DFT results

| Crystal | Space group | Case | Theory | Result |
|---|---|---|---|---|
| Mo$_{2}$S$_{3}$Te | P$\bar{6}$m2, #187 | P3m1 order with 15% unlike pairs | DFT (LDA) | computed band gap 0.00 eV |
| Ga2Al2AsP3 | Fmm2 | -1% uniaxial strain along [010] | PBEsol+D3(BJ) | mean electron effective mass 0.34 electron masses |